Computed values

| Formula | Case | Theory | Remark | Reverse activation energy relative to the separately adsorbed products [eV] |
|---|---|---|---|---|
| ALD surface step N2H4* + Cl* → NH2NH* + HCl* on Mo(110) with 5.3 nm⁻² of preadsorbed Cl | 1.12 nm² cell | RPBE//rev-vdW-DF2 | an adsorbed state may be short-lived; the layer rearranges into a higher form than its reference, and a lower one may exist | 0.26 |
| BCl2* → BCl* + Cl* on Ru(0001) precovered with 23.6 B/nm² | 1.02 nm² cell | optB88-vdW//rev-vdW-DF2 | the same calculation in rev-vdW-DF2 missed its lab check on clean surfaces' barriers; the surface itself rearranges; the layer has a lower arrangement that the search missed; the barrier may be too high, as the path starts above the reactants' lowest state; the layer rearranges into a lower form than its reference; the search may have missed a lower arrangement of the layer | 1.29 |
| ALD surface step Si2H6* + Cl* → SiH3SiH2* + HCl* on Rh(111) with 6.0 nm⁻² of preadsorbed Cl | 1.01 nm² cell | optB88-vdW//rev-vdW-DF2 | the same calculation in rev-vdW-DF2 missed its lab check on clean surfaces' barriers; a bond is so stretched that an adsorbate may be little more than its pieces; an adsorbed state may be short-lived; the path may rise further; only an estimate, as no saddle converged | 2.28 |
| decomposition of adsorbed SiF4 to adsorbed SiF3 and adsorbed F on silicon-terminated tetragonal MoSi2(112) with 14.5 preadsorbed fluorine atoms per square nanometer | 1.24 nm² cell | optB88-vdW//rev-vdW-DF2 | the same calculation in rev-vdW-DF2 missed its lab check on clean surfaces' barriers; the surface itself rearranges; the layer rearranges into a higher form than its reference, and a lower one may exist; an adsorbed state may be short-lived; the layer has a lower arrangement that the search missed; counts from the reactant's rearranged layer; the top may be too high, as its layer is in a higher form than the reactant's; may include a further rebuilding of the surface; only an estimate, as no saddle converged | 2.32 |